crystal, symmetry, method, "electrical resistivity due to phonon scattering at 300 K in the direction of highest conductivity, calculated with r²SCAN [μΩ·cm]", r2SCAN electrical resistivity anisotropy ratio (max/min), ρph(77 K) from Ziman's formula with r2SCAN [μΩ·cm], "phonon-limited temperature coefficient of resistivity α (r2SCAN, 300 K) [% per K]", r2SCAN Drude scattering time τ at 300 K [fs], plasma energy ħω_p (r2SCAN) [eV]
tetragonal Hf-Cu compound HfCu, P4/nmm, r2SCAN, 14.77, 1.85, 3.18, 0.352, 11.7, 4.89